Simulation summary

With vdW-DF3-opt1, we obtain for a neutral cesium-on-potassium antisite defect (CsK) in cesium potassium rhodium chloride (Cs2KRhCl6) (Fm-3m, #225) (supercell size: 40 atoms, reference: pure elements) (remark: doubtful: it includes the strain energy of another functional's geometry) a formation energy of 0.3 eV.
With DFT-PBEsol, we obtain for substitutional aluminum on the indium site (AlIn) in ordered CuIn0.5Ga0.5Te2 (I-42m, #121) (substitution level 1/4) a substitution energy of -0.2 eV.
Calculations on the (0 1 0) surface plane of magnesium scandium nitride (MgSc5N6) (C2/m, #12) (film thickness 4.7 Å) with DFT-PBEsol yield a density of states within about 0.2 eV of the Fermi level of 0.514 states/eV per atom.
With DFT-r2SCAN, we obtain for hafnium zirconium tantalum nitride (Hf3Zr3TaN8) (R-3m, #166) a lattice constant a of 6.374 Å and a lattice constant c of 15.68 Å.
Calculations on the (1 0 1) surface plane of Ta-W-Mo compound Ta3WMo2 (P4/mmm, #123) (film thickness 12.1 Å) with SOGGA (remark: doubtful: it includes the strain energy of another functional's geometry) yield a surface energy of 3.6 J/m².
Calculations on cesium sodium platinum arsenide (CsNaPtAs2) (Cmcm, #63) with DFT-HSE06 yield a volume of 28 Å³ per atom.
Calculations on the (11-20) surface of RaO (P63/mmc) (15.5 Å film) with r2SCAN+SOC yield an ionization energy of 2.1 eV.
With rev-vdW-DF2, we obtain for vanadium cadmium bromide (V2CdBr6) (C2/m, #12) (remark: doubtful) a hole mass (harmonic mean over directions) of 4.500 m_e.
Calculations on the (1 0 0) surface plane of Ru-Rh-Pt compound RuRh2Pt (I4/mmm, #139) (film thickness 5.7 Å) with DFT-PBEsol yield a surface energy of 2.9 J/m².
With DFT-HSE06, we obtain for Zn2Sn2PBiSb2 (C2) (remark: doubtful: it includes the strain energy of another functional's geometry) an energy of mixing from Zn2Sn2PSb3 and Zn2Sn2PBi3 in the C2 structure of -2.111 meV/atom.
Calculations on the (110) surface of Au5Zn2Al2 (C2/m) (8.2 Å film) with DFT-HSE06 (remark: doubtful: it includes the strain energy of another functional's geometry) yield a surface energy of 0.9 J/m².
With rev-vdW-DF2, we obtain for AgC4N3 (Ima2) a formation energy of 0.5 eV per atom.
Calculations on the (1 0 0) surface plane of cesium potassium sulfide (CsKS) (P4/nmm, #129) (film thickness 12.6 Å) with DFT-r2SCAN yield a calculated smallest direct gap of 2.202 eV.
With DFT-r2SCAN, we obtain for niobium vanadium gallium fluoride (Nb2VGa3F18) (P-1, #2) (remark: doubtful) a hole mass (harmonic mean over directions) of 1.051 m_e.
With DFT-PBEsol, we obtain for Mg2ZnBN3 (P63/mmc) a shear modulus (Hill average) of 39.77 GPa, a Young's modulus (Hill average) of 107.1 GPa, an elastic constant C11 of 185.2 GPa and an elastic constant C12 of 94.95 GPa.
With DFT-r2SCAN, we obtain for the Sc-Ti-Pd compound ScTiPd2 (P4/mmm, #123) a lattice constant a of 3.170 Å, a lattice constant c of 6.726 Å, a density of 7.511 g/cm³, a mean distance to the nearest neighbour of 2.749 Å and a shortest distance between two atoms of 2.691 Å.